DFT results

With r²SCAN, we obtain for the (0 1 0) surface of BiMoO4 (space group Cmcm, #63) (terminated by a half layer of O over MoO) a shift of the outer O atoms toward the vacuum, relative to the slab midplane of 0.30 Å.